First-principles data

| Crystal | Symmetry | System | Method | Result | experiment |
|---|---|---|---|---|---|
| WMoAl10 | P312 | +1% uniaxial strain along [1-100] | GGA-PBE | density of states within about 0.4 eV of the Fermi level 0.196 states/eV per atom; energy relative to the unstrained cell 0.925 meV/atom; uniaxial stress, positive in tension 1.993 GPa | - |
| hexagonal iron telluride | - | started as P63/mmc | LAK | density of states within about 0.4 eV of the Fermi level 0.780 states/eV per atom; spin polarisation near the Fermi level -40.40 %; largest spin moment on one atom 2.437 μB | FeTe (P4/nmm): ordered moment 2 μB (for Fe) |